First-principles data

* Li3Cd8VS12 (P-4): r²SCAN crystal density 3.94 g/cm^3, E_compound − E_competing phases 34 meV per atom, cohesive energy of the solid 3.14 eV/atom
* AlS (P63/mmc): r²SCAN crystal density 2.16 g/cm^3, cohesive energy of the solid 4.29 eV/atom
* orthorhombic ScNb₂Pd (Pmma, No. 51): r²SCAN crystal density 7.80 g/cm^3, cohesive energy of the solid 5.66 eV/atom, DOS at the Fermi level 0.915 per eV per atom
* Ca3TbAlTi3O12 (Ibca): B3LYP crystal density 4.12 g/cm^3, E_compound − E_competing phases 42 meV per atom
* tetragonal Al₄Ge₃ (P-4, No. 81): r²SCAN crystal density 4.06 g/cm^3, E_compound − E_competing phases 28 meV per atom, cohesive energy of the solid 3.69 eV/atom, DOS at the Fermi level 0.22 per eV per atom
* cubic Fr₄SnTe₄ (P-43m, No. 215): r2SCAN+rVV10 crystal density 5.50 g/cm^3, E_compound − E_competing phases 60 meV per atom
* trigonal Sr₃RuSb₃ (P3m1, No. 156): r²SCAN crystal density 5.00 g/cm^3, E_compound − E_competing phases 82 meV per atom, cohesive energy of the solid 3.68 eV/atom, DOS at the Fermi level 0.17 per eV per atom
* cubic BiCu₃Fe₄O₁₂ (Im-3, No. 204): r²SCAN crystal density 6.89 g/cm^3, E_compound − E_competing phases 18 meV per atom, cohesive energy of the solid 4.57 eV/atom, DOS at the Fermi level 0.16 per eV per atom
* VMn2Bi3 (R-3c): r2SCAN+rVV10 crystal density 9.20 g/cm^3, E_compound − E_competing phases 93 meV per atom, cohesive energy of the solid 3.23 eV/atom, DOS at the Fermi level 0.43 per eV per atom
* tetragonal Nb₂B (I4/mcm, No. 140): r²SCAN crystal density 7.92 g/cm^3, E_compound − E_competing phases 91 meV per atom, cohesive energy of the solid 6.85 eV/atom, DOS at the Fermi level 0.54 per eV per atom
* orthorhombic GaP₃N₆ (Pna2₁, No. 33): r2SCAN+rVV10 crystal density 3.72 g/cm^3, E_compound − E_competing phases -68 meV per atom, cohesive energy of the solid 4.83 eV/atom
* orthorhombic YCo₂Cu₃ (Cmmm, No. 65): GGA-PBEsol crystal density 8.05 g/cm^3, E_compound − E_competing phases 60 meV per atom, DOS at the Fermi level 0.65 per eV per atom